First-principles data

formula	space group	system	method	remark	result
HfZrO4	Pc	Al on Zr's site, net spin 1 μB at charge 0 and 0 μB at charge -1	DD-r²SCAN	the same atoms are lower as another defect	transition level ε(0/1-) measured from the VBM 1.46 eV; transition level ε(0/1-) measured down from the CBM 4.87 eV
gas-phase reaction between Al(C2H5)3 and NH2 yielding Al(CH3CH)(C2H5)2 and NH3 by abstraction	-	-	r²SCAN-D4//ωB97X-D3(BJ)	-	ΔrH(298 K) -63.5 kJ/mol
surface reaction N2H4(ads) → 2 NH2(ads) on Ir(111) with 3.1 preadsorbed acetylacetonate ligands per nm²	-	1.61 nm² cell, acac: acetylacetonate	r²SCAN+rVV10//rev-vdW-DF2	the same calculation in rev-vdW-DF2 missed its lab check on clean surfaces' barriers; the layer has a lower arrangement that the search missed; the search may have missed a lower arrangement of the layer; any barrier to entering the layer is left out	saddle-point energy with respect to the gaseous reactant -1.25 eV
Ru_i in amorphous WO3	-	charge state +2, EF at midgap, averaged over the lowest-energy site of each cell	PBEsol on r²SCAN geometries	not checked against measurements; a learned potential made the glass; the glass settled further in some cells; this method may prefer other sites	heat of solution relative to bulk Ru -0.29 eV; dissolution energy with respect to a free Ru atom -8.05 eV
α-cristobalite SiO2(101) with 4.9 single silanols per nm²	-	band of the rock of CH3 bonded to O (6 modes per cell) at the reacting site before the step O-Hf(OMe)3* → O-HfH(OMe)2* + H2C=O (earlier: Hf(OMe)4 monomer binds at O-H and loses OMe as MeOH), 1.6 nm² cell	rev-vdW-DF2	such values missed their lab check in r2SCAN+rVV10	intensity-weighted average harmonic wavenumber 1142 cm^-1
an O vacancy near the interface of SiO2 on relaxed Si0.75Ge0.25(001)	-	3.1 Å into the amorphous SiO2 from interface 1, at a site bonded to 2 Si	HSE06	one site in one model; this method missed its lab check	A_iso(29Si) of the atom with the highest spin population, q = +1 -1198.0 MHz
C-type yttrium sesquioxide	-	yttrium-site vanadium, 6-fold O-coordinated Y site, mean distance 2.28 Å, total magnetic moment 0 μB for q = +2 and 1 μB for q = +1	HISS	such values missed their lab check	emission linewidth at 0 K for electron capture by the +2 charge state 0.61 eV
tantalum heminitride (Ta2N)	P-31m	vacancy-mediated germanium diffusion, substitutional on the Ta site, paired with a Ta vacancy, chemical potentials limited by the elemental phases or spontaneous vacancy formation, competing compounds neglected	RPBE on r²SCAN geometries	the same calculation in r2SCAN missed its lab check; diffusion in real samples may be far faster	diffusion activation energy at the equilibrium vacancy concentration under Ta-rich conditions 4.85 eV; diffusion activation energy at the equilibrium vacancy concentration under N-rich conditions 3.68 eV
NiSi2(111)/α-quartz SiO2(0001) coincidence interface with Si and O terminations respectively, Ni on a Si site	-	most open Si site occupied by an antisite, 1 antisite/0.88 nm², supercell of 7:4 surface cells, relative rotation 19.1°, strain in SiO2 2.4% and 2.4%	r2SCAN	not checked against measurements; an idealized interface, with no sites tried inside the SiO2; the partner has distorted	bulk-to-segregation-site energy difference for the solute, substitutional in bulk NiSi2 as reference (negative = exothermic segregation) 2.06 eV
aqueous conversion of [Fe(CN)2(H2O)4]⁺ (octahedral, doublet, ligand bound by 2 C) to [Fe(CN)2(H2O)4]⁺ (octahedral, sextet, ligand bound by 2 C)	-	ligand, in any protonation state: cyanide	LC-ωPBE-D3(BJ)/SMD//B3LYP-D4 with no outer waters	not checked against measurements	standard Gibbs energy difference (products − reactants) at 25 °C 15.5 kJ/mol
IGZO (ZnInGaO4)	R3m	Ce_Zn center, modeled as ordered, q = +2 defects at 1E20/cm³, no phonon scattering by electrons or holes	HSE06 (partly with r²SCAN force constants) + T-matrix and Boltzmann transport	the same calculation in r2SCAN missed its lab check on dopants that give free carriers; the defect's scattering is probably a little low; the real, disordered material conducts heat much less well	average phonon-defect scattering rate at 0.5 THz due to force-constant changes only 0.16 ns⁻¹; average phonon-defect scattering rate at 1 THz due to force-constant changes only 2.6 ns⁻¹; average phonon-defect scattering rate at 1.5 THz due to force-constant changes only 23 ns⁻¹; average phonon-defect scattering rate at 2 THz due to force-constant changes only 51 ns⁻¹; average phonon-defect scattering rate at 3 THz due to force-constant changes only 80 ns⁻¹; average phonon-defect scattering rate at 4 THz due to force-constant changes only 44 ns⁻¹
α-quartz germanium(IV) oxide	P3121	Mg_Ge center, charge +1, spin 3/2, about C2 symmetry, nucleus: O with 2 Ge at 1.73 to 1.75 Å, 2.68 Å from the atom with the most spin, mean of 2 alike	r²SCAN on HSE06 geometries	a lower, rearranged state exists; the ground state is unsure	¹⁷O CQ -6.68 MHz; N↑ − N↓ in the atom's Voronoi cell 0.071 electrons
a single Al adatom on Ti(0001) under 3% of biaxial compression	-	-	r²SCAN+rVV10	not checked against measurements; probably depends on the cell's size; the clean slab's structure differs between functionals	hopping barrier along the easiest diffusion direction 0.152 eV
rutile titanium(IV) oxide	-	Ir_Ti center, charge 0, spin 1/2, about C2h symmetry, nucleus: O with 2 Ti at 1.95 to 1.97 Å and 1 Ir at 1.98 Å, 1.98 Å from the atom with the most spin, mean of 2 alike	PBEsol on HSE06 geometries	-	isotropic hyperfine interaction with the oxygen-17 nucleus -2.36 MHz; ¹⁷O dipolar hyperfine coupling T (A∥ = a_iso + 2T) -11.8 MHz; ¹⁷O CQ -4.36 MHz; N↑ − N↓ in the atom's Voronoi cell 0.076 electrons
O vacancy near the (1-100)-oriented 4H-SiC/SiO2 interface	-	a-SiO2 side, 0.4 Å from interface 1, site with 2 Si nearest neighbors	TASK	one site in one model; one charge is only metastable; the same calculation in HSE06 missed its lab check	+2/0 CTL referenced to the 4H-SiC VBM -0.10 eV; +1/0 CTL referenced to the 4H-SiC VBM -0.29 eV
fluorinated wurtzite ZnO(10-10), with 11.9 F per nm²	-	surface Zn atom (bonded to O and 2 F, and to 2 F of the adsorbate; 2.7 Å below the adsorbate-free surface's top heavy atom) beside reacted NF3 (split into NO (with O from the slab, with no bond to the surface) and 3 × F (on Zn)), coverage 0.75 per nm²	r²SCAN on r²SCAN+rVV10 geometries	the surface is metastable, as it has a lower form; other products may be lower	ground-state q_Bader(Zn) 1.43 e; Bader charge of Zn with the core hole (hole charge included) 2.05 e
RuAl (CsCl prototype), Σ3 (111)[1-10] symmetric tilt grain boundary, Ta on Ru site	-	one segregated atom for every 0.62 nm² of boundary	PBEsol	not checked against measurements; the fracture surfaces are metastable	free-surface minus interface segregation energy per solute atom (Rice-Wang, negative = embrittling), with the solute at its as-cleaved surface site -0.80 eV
amorphous indium-zinc oxide (5:1 In:Zn)	-	In atom (with a share of the trapped electrons; neighbours O at 2.06, 2.14 and 2.21 Å; nearest metal In at 2.94 Å; 1.52 Å from the defect) at an O vacancy with one H 2.8 Å away (charge -1; as H on metal; the missing O was bonded to 3 In; the metals nearest to the vacant site are In at 1.5 Å, In at 1.9 Å, In at 2.3 Å, In at 2.8 Å and In at 3.4 Å)	HSE06 on r²SCAN geometries	such values missed their lab check, which had only other elements; a learned potential made the glass; metals trap two of the electrons, and in HSE06 such forms are almost never as stable as charge +1; the sign means little, as η is near 1	C_Q(¹¹⁵In) -237 MHz; asymmetry parameter of the nuclear quadrupole interaction 0.92
bare Mo(110)	-	surface Mo atom (bonded to 10 Mo, and to O and C of the adsorbate; level with the adsorbate-free surface's top heavy atom; one of 2 alike) beside intact adsorbed Co(CO)3(NO), coverage 0.89 per nm²	RPBE ΔSCF on r²SCAN+rVV10 geometries	its lab check passed, but had no case like this	BE(Mo 3d5/2) relative to the Fermi edge with single-line experimental calibration 227.84 eV; Mo 3d5/2 BE shift from the substrate signal -0.06 eV
4H-carborundum	-	O_C-Sc_Si pair, 4H polytype, charge 0, spin 1/2, on the hexagonal site of C and the quasi-cubic site of Si, about C1 symmetry, nucleus: Si with 4 C at 1.83 to 1.90 Å, 3.06 Å from the atom with the most spin	DD-PBE0 on HSE06 geometries	-	N↑ − N↓ in the atom's Voronoi cell 0.011 electrons
La at an Ta site in a-TaB2	-	mean across local environments, one per site	PBEsol on r²SCAN geometries	not checked against measurements; a learned potential made the glass; some hops differ from the host atom's; only 2 sites gave a value; sites were chosen for an easy hop of the host's atom	defect-pair binding energy with a neighbouring V_Ta (positive: attractive, negative: repulsive) 0.60 eV
single S atom on free-standing nanoporous graphene (one hexagon of six C atoms removed, 6 pore-edge atoms substituted by O)	-	-	HSE06-D3(BJ) on r²SCAN+rVV10 geometries	r2SCAN+rVV10 missed the one such barrier measured; partly strain, at r2SCAN+rVV10's lattice constant	transition-state energy for passing through, relative to an adatom on the pristine sheet 0.59 eV
tetragonal strontium titanium trioxide	-	Mo_Ti center, charge 0, spin 1, about C4h symmetry	r²SCAN on HSE06 geometries	some of the distortion may be the host's own	total spin-up minus spin-down population of the Mo atoms 1.13 electrons; total spin-up minus spin-down population of the O atoms 0.26 electrons; total spin-up minus spin-down population of the Sr atoms 0.02 electrons; total spin-up minus spin-down population of the Ti atoms 0.59 electrons
adsorbate-free m-HfO2(001)	-	etch step *HfBr2 + HBr(g) → *HfBr2-Br + H (on 1 O), where Br is shared with Hf (HBr splitting its H-Br bond; once the site has reacted with 2 HBr), A = 1.06 nm² per surface cell	RPBE//r²SCAN+rVV10	not checked against measurements; the surface is metastable, as it has a lower form	intrinsic activation energy (relative to the adsorbed reactant) 0.18 eV; TS energy relative to separated reactants 0.29 eV; overall barrier (largest rise from any state to a later one) 0.29 eV
Al2O3 on 4H-SiC(0001)	-	O atom (bonded to 3 Al at 1.74 to 1.92 Å; 2.2 Å from the defect's centre; 5.0 Å into the amorphous Al2O3 from the interface at the Si face (0001) of 4H-SiC) at an O vacancy (charge +2; 5.3 Å into the amorphous Al2O3 from the interface at the C face (000-1) of 4H-SiC) in a stack	PBEsol ΔSCF on HSE06 geometries	atoms' shifts narrowly missed their lab check; one small model of the interface; includes a wider rearrangement of the stack; not converged with the cell's size	ΔEB(O 1s) relative to the same atom in the defect-free system 0.77 eV; initial-state O 1s binding energy shift relative to the same atom in the defect-free structure 0.82 eV
surface decomposition of Rh(CH2CHCHCH)* to Rh* + CH2CHCHCH* over Rh(100)	-	-	RPBE//rev-vdW-DF2	-	activation energy from the adsorbed reactant 0.44 eV
bare AlN (10-10) substrate	-	surface N atom (bonded to 3 Al, and to C of the adsorbate; level with the adsorbate-free surface's top heavy atom) beside intact adsorbed hexafluorobutadiene, adsorption density 1.08 nm⁻²	r²SCAN+rVV10	at best metastable, as a reacted form is lower	length of the shortest nitrogen–aluminum bond 1.91 Å; maximum N–Al bond length 1.97 Å; surface–adsorbate N–C bond length 1.42 Å
amorphous Ga-Zn oxide (Ga:Zn = 5:1)	-	O atom (neighbours Ga at 1.83 Å (which has 4 O), Ga at 1.85 Å (3 O), Ga at 1.90 Å (5 O); 3.36 Å from the defect) at an O vacancy holding one H (charge 0; as H on metal; the missing O was bonded to 3 Ga; nearest metals Ga at 1.6 Å, Ga at 1.7 Å, Ga at 2.3 Å, Ga at 3.3 Å and Ga at 3.4 Å)	HSE06 on r²SCAN geometries	not checked against measurements; a learned potential made the glass; this form is never the stable one in HSE06	A_iso(¹⁷O) -61.8 MHz; smallest-magnitude principal component of the oxygen-17 hyperfine interaction -51.0 MHz; ¹⁷O hyperfine coupling Ayy (intermediate-magnitude principal value) -51.5 MHz; ¹⁷O hyperfine tensor eigenvalue of greatest magnitude -82.7 MHz
bare (110) surface of rutile SnO2	-	recoil ejection of O from the surface, θ = 50° from the outward normal, φ random over open azimuths, highest atom O with 2 O-Sn surface bonds, 1.29 nm² cell, T = 0 K	HSE06 on r²SCAN geometries	not checked against measurements; not converged with the k-mesh	rigid dissociation energy for loss of neutral O (no atoms relaxed) 5.29 eV
β-Si3N4(0001) with 6.0 NH2 and 6.0 NH per nm²	-	etch step (*N)2SiF2 + HCl(g) + H2O(g) → (*N)SiClF2 + *NH + H2O(g) (HCl breaking the Si-N back bond, with H2O as the proton's relay; once the site has reacted with 1 HF; the site also has a dative bond to *NH2), 1.50 nm² cell	r²SCAN+rVV10	a lower adsorbed state, with the proton already passed, may exist	zero-point energy correction to the co-adsorption energy of the two reactant molecules 0.14 eV
SiH3N(CH3)2(ads) → N(CH3)2(ads) + SiH3(ads) on the Si-terminated (10-12) surface of TaSi2 at a CH3 precoverage of 7.9 nm⁻²	-	lateral cell area: 1.53 nm²	optB88-vdW//rev-vdW-DF2	the same calculation in rev-vdW-DF2 missed its lab check on clean surfaces' barriers; the layer has a lower arrangement that the search missed; the saddle has no imaginary mode on a rigid slab; the surface itself rearranges; the layer rearranges into a higher form than its reference, and a lower one may exist; it binds differently on the clean surface	transition-state energy relative to that on the clean surface, both referenced to the gas phase 2.14 eV
clean NiSi(010) surface (indexed in Pnma with b as the shortest axis)	-	C atom (bonded to H, 2 C and Ru, and to Ni of the surface) of intact adsorbed RuCp2, adsorption density 0.89 nm⁻²	r²SCAN on r²SCAN+rVV10 geometries	the thin slab distorts; the surface is metastable, as it has a lower form; partly dissociated, with a bond stretched by over 18%	ground-state q_Bader(C) -0.20 e; Bader charge of C with the core hole (hole charge included) -1.19 e; ΔN_Bader of the adsorbate (core-hole state minus ground state, overestimates charge transfer) 0.79